Computed values

According to r²SCAN+rVV10, a free-standing (111) film of 5 cation layers cut from polar orthorhombic (Pca21) Hf0.5Zr0.5O2 (polar axis c, Hf and Zr in alternate planes, with 3 H2O taken up on each face per 45 Å² cell) (remark: not checked against measurements; includes the effect of the field from its faces' net charge) has an excess stress per surface in the direction of the 7.14 Å cell edge (positive values tensile) of -1.08 N/m, a surface excess stress per side of the slab, at right angles to the 7.14 Å cell axis (negative if compressive) of -0.17 N/m and an absolute in-plane excess shear stress per surface parallel to the 7.14 Å cell edge of 0.35 N/m.